| crystal | case | functional | remark | log10 of the pseudo-first-order rate constant (s⁻¹) for reaction of a free site with the gas at 1 Torr and 100 °C | log10 of the pseudo-first-order rate constant (s⁻¹) for reaction of a free site with the gas at 1 Torr and 200 °C | log10 of the pseudo-first-order rate constant (s⁻¹) for reaction of a free site with the gas at 1 Torr and 300 °C | log10 of the pseudo-first-order rate constant (s⁻¹) for reaction of a free site with the gas at 1 Torr and 400 °C |
|---|---|---|---|---|---|---|---|
| (101)-oriented alpha-cristobalite SiO2 with a silanol number of 4.9 OH/nm2 (all single silanols) | reaction O-Mg(C5H5)* + H2 → O-MgH* + CpH (co-reactant's ligand exchange; following O-H* + MgCp2 → O-Mg(C5H5)* + CpH; the grafted Mg is bonded to one O and one OH of the surface), 1.63 nm² supercell | transition-state theory on r²SCAN+rVV10 | this method missed its lab check on barriers; the products lie above the transition state | -11.0 | -7.9 | -5.9 | -4.5 |